Computed values

| Formula | Space group | Case | Functional | Remark | N↑ − N↓ in the atom's Voronoi cell [electrons] |
|---|---|---|---|---|---|
| diamond cubic Si | Fd-3m | interstitial Hf, charge 0, spin 1, about C3v symmetry, nucleus: Si with 4 Si at 2.33 to 2.35 Å, 4.54 Å from the atom with the most spin, mean of 6 alike | r²SCAN on HSE06 geometries | the ground state is unsure; sensitive to the k-mesh | 0.009 |